First-principles data

reaction Co(iPr-dad)2* → Co(iPr-dad)* + iPr-dad* on Si-terminated CoSi2(111) precovered with 6.1 H per nm², 1.49 nm² cell, iPr-dad: 1,4-diisopropyl-1,4-diazabutadiene by harmonic transition-state theory on r²SCAN+rVV10//rev-vdW-DF2 (remark: the same calculation in rev-vdW-DF2 missed its lab check on clean surfaces' barriers; a structure isn't fully relaxed; any barrier to entering the layer is left out; may be too fast, as any rise to the separated fragments isn't counted) → base-10 logarithm of the reaction probability per incident gas molecule at 300 °C, if not blocked by the layer -7.1
Hf(MeCp)2(NH3) adsorbed on Hf/N-terminated HfN(100) by rev-vdW-DF2 (remark: some starts fell apart, so it may be short-lived) → shortest interfacial Hf–N bond, adsorbate Hf to surface N 2.39 Å, shortest adsorbate-surface Hf-Hf bond length 3.14 Å, shortest interfacial C–Hf bond, adsorbate C to surface Hf 2.33 Å, shortest interfacial H–Hf bond, adsorbate H to surface Hf 2.34 Å, largest Hf-C bond length inside the adsorbate 2.58 Å, d_max(C-C) within the adsorbate 1.52 Å
gas-phase dissociation TeMe(NHtBu) → TeMe + NHtBu by PBE0-D3(BJ)//ωB97X-D3(BJ) (remark: not checked against measurements) → dissociation energy at 0 K 1.97 eV
MoBr₃ adsorbate on the Si termination of hexagonal MoSi₂(101̄1) by r²SCAN+rVV10//rev-vdW-DF2 (remark: the same calculation in rev-vdW-DF2 missed its lab check; the surface itself rearranges; some starts fell apart, so it may be short-lived) → adsorption energy E_ads (negative = bound) -3.96 eV, formation energy relative to Mo(s), HBr(g) and H₂(g) -3.52 eV
gaseous ZrC17H34O6 in the saturated vapor over solid Zr2(C8H13O3)2(OiPr)6 (C8H13O3 has SMILES CC([O-])=CC(=O)OC(C)(C)C), molecular solid, P1̄, 2 f.u. per primitive cell by r²SCAN+rVV10//rev-vdW-DF2 (remark: the same calculation in rev-vdW-DF2 missed its lab check on differences between like compounds; melting and decomposition are ignored; a very soft mode may overstate the entropy and pressure) → vapour-phase mole fraction at the temperature where the vapour pressure reaches 1 Torr 0.57
an isolated pair of neutral Ta and Pb atoms, lowest electronic state found, classical scattering by the repulsive part of the potential, by centre-of-mass energy by scalar-relativistic Hartree-Fock (remark: not checked against measurements) → momentum-transfer cross section at 100 eV 6.08 Å², momentum-transfer cross section at 300 eV 3.92 Å², momentum-transfer cross section at 1000 eV 2.29 Å², momentum-transfer cross section at 3000 eV 1.33 Å²
a-In–Ga–Zn–O with cation ratio In:Ga:Zn = 1:3:2, Ga atom (neighbours O at 1.81, 1.83, 1.91 and 1.95 Å; nearest metal Zn at 2.96 Å; 3.86 Å from the defect) at interstitial H (charge +1; as a hydroxyl; nearest metals Ga at 2.3 Å, Ga at 2.4 Å, Zn at 2.5 Å, Zn at 2.9 Å and Ga at 3.1 Å) by LAK ΔSCF on r²SCAN geometries (remark: not checked against measurements; a learned potential made the glass; includes a lasting rearrangement of the glass; without the cell's charged background, about 0.2 eV higher per unit of positive charge) → ΔBE(Ga 2p) relative to the Ga mean in the defect-free film 0.36 eV
InGaZnO₄ in the amorphous phase, O atom (of a hydroxyl; neighbours In at 2.15 Å (which has 5 O), In at 2.20 Å (6 O); H at 0.983 Å; 0.98 Å from the defect) at an O vacancy holding two H (charge 0; as one H on metal and a hydroxyl; the missing O was bonded to 3 In; nearest metals In at 2.0 Å, In at 2.2 Å, In at 2.3 Å, Zn at 3.0 Å and In at 3.2 Å) by HSE06 on r²SCAN geometries (remark: such values missed their lab check; a learned potential made the glass; includes a lasting rearrangement of the glass; the sign means little, as η is near 1) → ¹⁷O C_Q 4.81 MHz, EFG tensor asymmetry 0.97